Simulation summary

formula, space group, theory, signed inversion gap at the G0W0 level (negative when bands are inverted) [eV], energy margin of the class assignment at the G0W0 level [eV]
Sb1 Sc1 Te1, Pnma, G0W0 from HSE06 with spin-orbit coupling, 0.74, 0.74
chalcopyrite zinc tin diarsenide, I-42d, G0W0 from HSE06 with spin-orbit coupling, 0.78, 0.78
Hg1 In2 Te1, R-3m, G0W0 from HSE06 with spin-orbit coupling, 1.03, 1.03
Ga2 Sn1 Te1, I-42d, G0W0 from HSE06 with spin-orbit coupling, 0.64, 0.64
altaite (lead monotelluride), -, G0W0 from HSE06 with spin-orbit coupling, 0.36, 0.36
As3 Ga4 N1, P-43m, G0W0 from HSE06 with spin-orbit coupling, 0.29, 0.29
Ge1 In2 Se1, I-42d, G0W0 from HSE06 with spin-orbit coupling, 0.49, 0.49
Sb1 Si1 Te3, R-3, G0W0 from HSE06 with spin-orbit coupling, 0.87, 0.87